Calculated properties

1. Co₂WSi₂ (I4/mmm), Ti atom occupying a W lattice site (Ti_{W}), 1 in 5: r²SCAN+rVV10+SOC (remark: doubtful: the average over energy may be far from the value at the Fermi level itself, and can even change the other way) electronic density of states near the Fermi level (within about 0.4 eV) 0.538 states/eV per atom
2. MgPd3Cu2, (10-10) film, about 7 Å thick ({211} on the underlying cubic axes), with Ag for the outermost Cu: DFT (r2SCAN) WF 4.47 eV
3. Ba₃Ca (P4/mmm), (110) surface plane, 6.8 Å film: optB88-vdW (remark: doubtful: it includes the strain energy of another functional's geometry) surface energy σ 0.38 J m⁻²
4. In₂PAs (Pca2₁), (110) surface plane, 10.3 Å film: hybrid DFT (HSE06) electron affinity χ 4.31 eV
5. Bi₂Si₃O₉ (P6₃/m), K atom occupying a Bi lattice site (K_{Bi}), 1 in 4: AM05 calculated largest spacing between adjacent energy levels near the Fermi level 2.211 eV, calculated energy of the lowest unoccupied state relative to the highest occupied state 1.143 eV
6. NbPt₇ (C2/m), neutral Nb-on-Pt antisite defect (Nb_{Pt}) (next to 2 Nb and 10 Pt), 32-atom cell: BEEF-vdW electronic density of states near the Fermi level (within about 0.4 eV) 0.756 states/eV per atom
7. SnSiGe₂ (Imm2), (110) surface plane, 11.8 Å film, hydrogen-capped: TASK electron affinity χ 3.01 eV
8. Pb₄SnSe₂Te₃ (Imm2), (010) surface plane, 6.3 Å film: DFT (LDA) electron affinity χ 3.71 eV
9. NbWMo₂C₂ (P2₁): DFT (r2SCAN) a 5.244 angstrom, unit cell dimension b 4.785 angstrom, c 6.106 angstrom
10. TaMoSi (Pnma), (001) surface plane, 8.0 Å film: DFT (r2SCAN) mean nearest-neighbor separation 2.529 angstrom, z_max − z_min of the slab's atomic positions 6.423 angstrom, shortest interatomic contact 2.459 angstrom
11. HfTi₃Mn₂ (P4/mmm), (101) surface plane, 5.7 Å film: DFT (r2SCAN) (remark: doubtful) electronic density of states near the Fermi level (within about 0.2 eV) 0.738 states/eV per atom, spin polarisation near the Fermi level -5.54 %, largest local spin magnetic moment μ_spin 4.065 μ_B
12. Ag₂HgSnSe₄ (Pmn2₁), vanadium atom occupying a Sn lattice site, 1 in 4: SCAN0 calculated largest spacing between adjacent energy levels near the Fermi level 1.659 eV, calculated energy of the lowest unoccupied state relative to the highest occupied state 1.659 eV, total magnetic moment per cell 1 μ_B, largest local spin magnetic moment μ_spin 1.366 μ_B